Simulation summary

Compound; Space group; Case; Theory; Remark; Result
PdTeO3; P2_1/m; (001)-plane biaxial strain: +1%, cell clamped out of plane; rVV10; -; lowest optical phonon frequency at Γ (imaginary shown as negative) 85.39 cm^-1
Na4GaI2Cl3; Cm; -; GGA-PBEsol; -; formation energy from the elements -1.4 eV/atom
rubidium copper selenide RbCu3Se2; P-3m1; -; r²SCAN; -; volume per atom 27 A^3/atom
Ta-V-W-Cr compound Ta2V2WCr; P4mm; -; vdW-DF3-opt2; -; calculated band gap 0.0 eV
yttrium scandium carbide YSc2C2; P-3m1; -; HSE; -; volume per atom 18 A^3/atom
barium gold silicide BaAu3Si; R3m; -; r²SCAN; -; calculated band gap 0.0 eV
magnesium thallium telluride MgTl2Te4; R-3m; -; r2SCAN+D3(BJ); -; electronic DOS in a window of about ±0.2 eV centered on the Fermi energy 0.140 states/eV per atom
Ba3Zn2O5; Immm; -; PBEsol+D3(BJ); doubtful: it includes the strain energy of another functional's geometry; formation energy from the elements -2.2 eV/atom